Computed values

| compound | theory | remark | dissociation energy at 0 K [eV] |
|---|---|---|---|
| gas-phase dissociation HfCl(OMe)⁺ → Hf(OMe) + Cl⁺ | ωB97M-V//ωB97X-D3(BJ) | not checked against measurements | 11.26 |
| the gas-phase dissociation Hf(MeCp)Me(OMe)⁻ → Hf(MeCp)(OMe) + CH3⁻ | ωB97M-V//ωB97X-D3(BJ) | not checked against measurements; spin-contaminated; more diffuse functions might bind the anion more | 3.11 |